First-principles data

We ran HSE06 on a niobium substitutional on silicon in quartz (silica) in P3_221, No. 154 (charge 0, spin 1/2, about C2 symmetry, nucleus: O with 2 Si at 1.61 to 1.62 Å, 3.55 Å from the atom with the most spin, mean of 2 alike) and found that its isotropic hyperfine interaction with the oxygen-17 nucleus is -0.41 MHz, its ¹⁷O anisotropic HFCC A_aniso (A∥ = A_iso + 2A_aniso) is -0.31 MHz, its ¹⁷O quadrupolar coupling constant CQ is -5.37 MHz, its η is 0.25, its integrated spin magnetization in the atom's Voronoi volume is 0.005 electrons and its p contribution to the site's PAW-sphere spin magnetisation is 0.001 electrons.

We ran HSE06 on an oxygen interstitial complexed with a silicon substitutional on hafnium in monoclinic hafnium oxide in P2_1/c, No. 14 (charge -1, spin 1/2, about C1 symmetry, nucleus: O with 1 O at 1.98 Å and 3 Hf at 2.14 to 2.16 Å, with the most spin) (remark: this charge is never the stable one) and found that its isotropic hyperfine interaction with the oxygen-17 nucleus is -63.8 MHz, its ¹⁷O anisotropic HFCC A_aniso (A∥ = A_iso + 2A_aniso) is -77.8 MHz, its ¹⁷O quadrupolar coupling constant CQ is -6.06 MHz, its η is 0.15, its integrated spin magnetization in the atom's Voronoi volume is 0.468 electrons and its net s-electron spin within the atom's projector augmented-wave sphere is 0.011 electrons.